- orthorhombic NiLu2CO2 (#71): r2SCAN+rVV10 calculated density 9.26 g/cm³, formation energy with respect to competing phases 225 meV per atom, crystal binding energy relative to isolated atoms 6.72 eV/atom
- ZnGa2O4 (I-42d): r2SCAN electron DOS mass 0.27 m₀, electron effective mass in the lightest direction 0.27 m₀, heaviest principal electron mass 0.27 m₀, CB to CB+1 separation ΔE at the CBM k-point 3.72 eV, m*_DOS,h 9.69 m₀, hole effective mass in the lightest direction 4.39 m₀
- triclinic Be2Li2SiTe5 (#1): r2SCAN net magnetization 0.00 μB/atom
- InRhF6 (R-3): r2SCAN+rVV10 Brillouin figure (n⁷p²/ρv)_max 96.0 10⁻⁹ m² s/kg, mean refractive index change per unit pressure 6.16 10⁻³ per GPa, highest photoelastic stress coefficient 15.38 per TPa, highest AO figure of merit for longitudinal acoustic waves 4.55 10⁻¹⁵ s³/kg
- orthorhombic Na3TbB2O6 (#19): r2SCAN calculated density 3.88 g/cm³, formation energy with respect to competing phases 8 meV per atom
- NaSnS2 (I-42m): r2SCAN net magnetization 0.00 μB/atom
- trigonal Nb2In4O7 (#164): r2SCAN calculated density 4.39 g/cm³, formation energy with respect to competing phases 173 meV per atom, crystal binding energy relative to isolated atoms 5.15 eV/atom
- hexagonal ReThB (#187): r2SCAN+rVV10 average volume per atom 17.8 Å³/atom